Simulation summary

| compound | space group | theory | mean bond length between the Mg site and its 6 nearest neighbours [Å] |
|---|---|---|---|
| Pb2MgSn3Se6 | C2/m | r2SCAN meta-GGA | 2.842 |
| Mg₂Sr₂BaO₅ | C2/m | r2SCAN meta-GGA | 2.311 |